DFT results

| Compound | Space group | Theory | Result |
|---|---|---|---|
| potassium cadmium iron chloride (K2CdFeCl6) | P-1 | HSE06 | theoretical smallest direct band-gap energy E_g,dir 3.55 eV |
| La-Co-Ru-Au compound La6CoRu2Au | R3 | r2SCAN | G 13.2 GPa; modulus of elasticity in tension 35.9 GPa; Poisson's ratio ν 0.36; ρ_calc 7.30 g/cc; bulk modulus of elasticity 43.4 GPa; A^U 0.86 |
| La-Pt-Sn compound La4Pt3Sn | Pmm2 | r2SCAN | real relative permittivity (n² − k²) at 633 nm 0.09; imaginary part of the relative permittivity at 633 nm 15 |
| thorium triselenide | P2_1/m | r2SCAN+rVV10 | hole density-of-states effective mass 6.3 mₑ; effective density of states for holes at T = 300 K 4e+20 cm⁻³; energy separation ΔE to the next valence band 0.01 eV |